First-principles data

According to r²SCAN, Ca10LiIn (P-1) has a formation energy of -0.09 eV/atom. At the rev-vdW-DF2 level, Pt₂SnO₆ (C2/m) shows a formation energy of -0.96 eV/atom.